formula & symmetry & theory & remark & magnetization M [μB per atom] \\
\hline
monoclinic Cu$_{8}$Al$_{4}$CrGeO$_{14}$ & Cm & r2SCAN+U & - & 0.00 \\
cubic Mn$_{9}$Co$_{16}$Si$_{7}$ & Fm$\bar{3}$m & DFT-r2SCAN & - & 1.34 \\
tetragonal Nd$_{2}$ScGe$_{2}$ & P4/mbm & DFT-r2SCAN & 4f moments left out & 0.11 \\
triclinic BiCuNi$_{2}$O$_{6}$ & P1 & r2SCAN+U+rVV10 & - & 0.30 \\
monoclinic LaCu$_{2}$O$_{4}$ & C2/c & DFT-HSE06 & the magnetic order is undecided & 0.00 \\
rhombohedral magnesium cyanamide & R$\bar{3}$m & r2SCAN+rVV10 & - & 0.00 \\
ZnHf2O5 & Cmcm & DFT-r2SCAN & - & 0.00 \\
hexagonal SrRuO$_{5}$ & P6$_{4}$22 & DFT-r2SCAN & the magnetic order is undecided & 0.05 \\
orthorhombic WGa & Pbcm & DFT-r2SCAN & - & 0.00 \\
SnGeSi2 & I-42d & DFT-r2SCAN & - & 0.00 \\
trigonal SrFe$_{8}$Sc$_{4}$V$_{2}$O$_{24}$ & P$\bar{3}$m1 & r2SCAN+U & - & 0.00 \\
Fe2Be13B4 & R-3m & DFT-r2SCAN & - & 0.00 \\
monoclinic Sb$_{4}$As$_{2}$Te$_{3}$ & Cm & r2SCAN+rVV10 & - & 0.00 \\
monoclinic Ta$_{2}$WO$_{8}$ & Cm & DFT-r2SCAN & - & 0.00 \\
orthorhombic Mn$_{3}$RuGaSb$_{5}$ & Cmmm & r2SCAN+rVV10 & - & 0.98 \\
tetragonal Ti$_{2}$RhCu$_{2}$Ge$_{2}$Si$_{2}$ & P4/nmm & DFT-r2SCAN & - & 0.00 \\
hexagonal Ba$_{3}$Sr$_{2}$LaTi$_{6}$H$_{6}$O$_{12}$ & P$\bar{6}$m2 & DFT-r2SCAN & the magnetic order is undecided & 0.00 \\
Zn3Ge3N4 & P-3m1 & DFT-r2SCAN & - & 0.00 \\
orthorhombic Ba$_{3}$MoS$_{6}$ & Pbcn & DFT-r2SCAN & - & 0.00 \\
monoclinic SiSO$_{4}$ & P2$_{1}$ & r2SCAN+rVV10 & - & 0.00 \\
orthorhombic K$_{2}$CoO$_{3}$ & Cmme & DFT-r2SCAN & - & 0.00 \\
monoclinic InAlSnO$_{5}$ & C2/m & r2SCAN+rVV10 & - & 0.00 \\
monoclinic Mn$_{2}$Ni$_{3}$Si$_{3}$ & P2$_{1}$/m & DFT-r2SCAN & - & 0.76 \\
ScTeI7 & R-3 & r2SCAN+rVV10 & - & 0.00 \\
keutschite (AgCu$_{2}$AsS$_{4}$) & - & DFT-r2SCAN & - & 0.00 \\
trigonal Mn$_{3}$Se$_{2}$S & P$\bar{3}$m1 & r2SCAN+rVV10 & - & 0.00 \\
trigonal Mg$_{2}$SnF$_{6}$ & P$\bar{3}$1m & DFT-r2SCAN & - & 0.00 \\
monoclinic Ba$_{5}$Zr$_{2}$P$_{3}$ & Pc & DFT-r2SCAN & the magnetic order is undecided & 0.09 \\
monoclinic Zr$_{2}$Te$_{3}$F$_{2}$ & P2$_{1}$/c & r2SCAN+rVV10 & - & 0.00 \\
hexagonal ThFe$_{3}$Ni$_{2}$ & P6/mmm & DFT-r2SCAN & - & 1.35 \\
orthorhombic WSeF$_{2}$ & Cmcm & r2SCAN+U+rVV10 & - & 0.00 \\
tetragonal W$_{4}$Ge$_{3}$ & I4/mmm & DFT-r2SCAN & - & 0.00 \\